Calculated properties

crystal	functional	remark	result
In$_{0.1875}$Al$_{0.125}$Ga$_{0.6875}$As–Al$_{0.25}$Ga$_{0.75}$As$_{0.125}$P$_{0.875}$ heterointerface on a (001) GaAs substrate	HSE06 with spin–orbit coupling	-	conduction band offset E$_{c}$(Al$_{0.25}$Ga$_{0.75}$As$_{0.125}$P$_{0.875}$) − E$_{c}$(In$_{0.1875}$Al$_{0.125}$Ga$_{0.6875}$As) 0.0810 eV; valence band offset E$_{v}$(In$_{0.1875}$Al$_{0.125}$Ga$_{0.6875}$As) − E$_{v}$(Al$_{0.25}$Ga$_{0.75}$As$_{0.125}$P$_{0.875}$) 0.406 eV; theoretical band gap E$_{g}$ of In$_{0.1875}$Al$_{0.125}$Ga$_{0.6875}$As 1.23 eV; theoretical band gap E$_{g}$ of Al$_{0.25}$Ga$_{0.75}$As$_{0.125}$P$_{0.875}$ 1.72 eV
AlGaN (Al content 12.5%)–In$_{0.125}$Al$_{0.375}$Ga$_{0.5}$N heterointerface on a (0001) GaN substrate	HSE06 with spin–orbit coupling	-	conduction band offset E$_{c}$(In$_{0.125}$Al$_{0.375}$Ga$_{0.5}$N) − E$_{c}$(Al$_{0.125}$Ga$_{0.875}$N) -0.102 eV; theoretical band gap E$_{g}$ of Al$_{0.125}$Ga$_{0.875}$N 3.47 eV
In$_{0.25}$Al$_{0.5625}$Ga$_{0.1875}$P–In$_{0.125}$Al$_{0.875}$As$_{0.9375}$P$_{0.0625}$ heterointerface on a (001) In$_{0.25}$Ga$_{0.75}$P substrate	HSE06 with spin–orbit coupling	-	conduction band offset E$_{c}$(In$_{0.125}$Al$_{0.875}$As$_{0.9375}$P$_{0.0625}$) − E$_{c}$(In$_{0.25}$Al$_{0.5625}$Ga$_{0.1875}$P) -0.0362 eV; valence band offset E$_{v}$(In$_{0.25}$Al$_{0.5625}$Ga$_{0.1875}$P) − E$_{v}$(In$_{0.125}$Al$_{0.875}$As$_{0.9375}$P$_{0.0625}$) -0.433 eV; theoretical band gap E$_{g}$ of In$_{0.25}$Al$_{0.5625}$Ga$_{0.1875}$P 2.19 eV; theoretical band gap E$_{g}$ of In$_{0.125}$Al$_{0.875}$As$_{0.9375}$P$_{0.0625}$ 1.72 eV
InGaAs (In content 31.25%)–Al$_{0.625}$Ga$_{0.375}$As$_{0.75}$P$_{0.25}$ heterointerface on a (001) GaAs substrate	HSE06 with spin–orbit coupling	-	conduction band offset E$_{c}$(Al$_{0.625}$Ga$_{0.375}$As$_{0.75}$P$_{0.25}$) − E$_{c}$(In$_{0.3125}$Ga$_{0.6875}$As) 0.477 eV; valence band offset E$_{v}$(In$_{0.3125}$Ga$_{0.6875}$As) − E$_{v}$(Al$_{0.625}$Ga$_{0.375}$As$_{0.75}$P$_{0.25}$) 0.558 eV; theoretical band gap E$_{g}$ of In$_{0.3125}$Ga$_{0.6875}$As 0.878 eV; theoretical band gap E$_{g}$ of Al$_{0.625}$Ga$_{0.375}$As$_{0.75}$P$_{0.25}$ 1.91 eV
In0.1875Ga0.8125As/In0.4375Ga0.5625As on GaAs(001)	HSE06 with spin–orbit coupling	-	conduction band offset E$_{c}$(In$_{0.4375}$Ga$_{0.5625}$As) − E$_{c}$(In$_{0.1875}$Ga$_{0.8125}$As) -0.168 eV; valence band offset E$_{v}$(In$_{0.1875}$Ga$_{0.8125}$As) − E$_{v}$(In$_{0.4375}$Ga$_{0.5625}$As) -0.0896 eV; theoretical band gap E$_{g}$ of In$_{0.1875}$Ga$_{0.8125}$As 1.02 eV; theoretical band gap E$_{g}$ of In$_{0.4375}$Ga$_{0.5625}$As 0.760 eV
ZnCdSe (Zn content 37.5%)–Zn$_{0.5625}$Cd$_{0.4375}$S$_{0.75}$Se$_{0.1875}$Te$_{0.0625}$ heterointerface on a (001) InP substrate	HSE06 with spin–orbit coupling	-	conduction band offset E$_{c}$(Zn$_{0.5625}$Cd$_{0.4375}$S$_{0.75}$Se$_{0.1875}$Te$_{0.0625}$) − E$_{c}$(Zn$_{0.375}$Cd$_{0.625}$Se) 0.250 eV; valence band offset E$_{v}$(Zn$_{0.375}$Cd$_{0.625}$Se) − E$_{v}$(Zn$_{0.5625}$Cd$_{0.4375}$S$_{0.75}$Se$_{0.1875}$Te$_{0.0625}$) 0.0852 eV; theoretical band gap E$_{g}$ of Zn$_{0.375}$Cd$_{0.625}$Se 1.62 eV; theoretical band gap E$_{g}$ of Zn$_{0.5625}$Cd$_{0.4375}$S$_{0.75}$Se$_{0.1875}$Te$_{0.0625}$ 1.95 eV
ZnCdSe (Zn content 31.25%)–Zn$_{0.25}$Cd$_{0.4375}$Mg$_{0.3125}$Se heterointerface on a (001) InP substrate	HSE06 with spin–orbit coupling	-	conduction band offset E$_{c}$(Zn$_{0.25}$Cd$_{0.4375}$Mg$_{0.3125}$Se) − E$_{c}$(Zn$_{0.3125}$Cd$_{0.6875}$Se) 0.310 eV; valence band offset E$_{v}$(Zn$_{0.3125}$Cd$_{0.6875}$Se) − E$_{v}$(Zn$_{0.25}$Cd$_{0.4375}$Mg$_{0.3125}$Se) 0.263 eV; theoretical band gap E$_{g}$ of Zn$_{0.3125}$Cd$_{0.6875}$Se 1.56 eV; theoretical band gap E$_{g}$ of Zn$_{0.25}$Cd$_{0.4375}$Mg$_{0.3125}$Se 2.13 eV
Al0.1875Ga0.8125N/In0.1875Al0.125Ga0.6875N on Al0.1875Ga0.8125N(10−10)	HSE06 with spin–orbit coupling	-	conduction band offset E$_{c}$(In$_{0.1875}$Al$_{0.125}$Ga$_{0.6875}$N) − E$_{c}$(Al$_{0.1875}$Ga$_{0.8125}$N) -0.545 eV; theoretical band gap E$_{g}$ of Al$_{0.1875}$Ga$_{0.8125}$N 3.62 eV; theoretical band gap E$_{g}$ of In$_{0.1875}$Al$_{0.125}$Ga$_{0.6875}$N 2.83 eV
AlGaAs (Al content 56.25%)–InAlP (In content 43.75%) heterointerface on a (001) GaAs substrate	HSE06 with spin–orbit coupling	-	conduction band offset E$_{c}$(In$_{0.4375}$Al$_{0.5625}$P) − E$_{c}$(Al$_{0.5625}$Ga$_{0.4375}$As) -0.278 eV; valence band offset E$_{v}$(Al$_{0.5625}$Ga$_{0.4375}$As) − E$_{v}$(In$_{0.4375}$Al$_{0.5625}$P) 0.498 eV; theoretical band gap E$_{g}$ of Al$_{0.5625}$Ga$_{0.4375}$As 1.96 eV; theoretical band gap E$_{g}$ of In$_{0.4375}$Al$_{0.5625}$P 2.18 eV
GaAsSb (Sb content 75%)–In$_{0.1875}$Al$_{0.25}$Ga$_{0.5625}$As$_{0.3125}$Sb$_{0.6875}$ heterointerface on a (001) GaAs$_{0.25}$Sb$_{0.75}$ substrate	HSE06 with spin–orbit coupling	-	conduction band offset E$_{c}$(In$_{0.1875}$Al$_{0.25}$Ga$_{0.5625}$As$_{0.3125}$Sb$_{0.6875}$) − E$_{c}$(GaAs$_{0.25}$Sb$_{0.75}$) 0.103 eV; valence band offset E$_{v}$(GaAs$_{0.25}$Sb$_{0.75}$) − E$_{v}$(In$_{0.1875}$Al$_{0.25}$Ga$_{0.5625}$As$_{0.3125}$Sb$_{0.6875}$) 0.0811 eV; theoretical band gap E$_{g}$ of GaAs$_{0.25}$Sb$_{0.75}$ 0.570 eV; theoretical band gap E$_{g}$ of In$_{0.1875}$Al$_{0.25}$Ga$_{0.5625}$As$_{0.3125}$Sb$_{0.6875}$ 0.755 eV
BaSn$_{0.5}$Ti$_{0.5}$O$_{3}$–KTaO$_{3}$ heterointerface on a (001) GdScO$_{3}$ substrate	a dielectric-dependent hybrid with spin–orbit coupling	this method failed a lab check: barrier for electrons	conduction band offset E$_{c}$(KTaO$_{3}$) − E$_{c}$(BaSn$_{0.5}$Ti$_{0.5}$O$_{3}$) -1.24 eV
InGaN (In content 25%)–GaN heterointerface on a (0001) ZnO substrate	HSE06 with spin–orbit coupling	-	conduction band offset E$_{c}$(GaN) − E$_{c}$(In$_{0.25}$Ga$_{0.75}$N) 0.573 eV; theoretical band gap E$_{g}$ of In$_{0.25}$Ga$_{0.75}$N 2.29 eV; theoretical band gap E$_{g}$ of GaN 3.04 eV